Within HSE06 on r2SCAN geometries, a Zn atom (with a share of the trapped electrons; neighbours O at 1.98, 1.99 and 2.02 Å; nearest metal In at 2.66 Å; 4.3 Å from the defect) at interstitial H (charge -1; as a hydroxyl; nearest metals Ga at 2.5 Å, In at 2.6 Å, In at 2.9 Å, Ga at 2.9 Å and In at 3.0 Å) in amorphous InGaZnO4 with a low mass density of 5.24 g cm⁻³ (remark: such values missed their lab check; a learned potential made the glass; metals trap two of the electrons, and in HSE06 such forms are almost never as stable as charge +1; includes a lasting rearrangement of the glass) is found to have a C_Q(⁶⁷Zn) of 11.0 MHz and a quadrupolar asymmetry parameter η_Q of 0.70.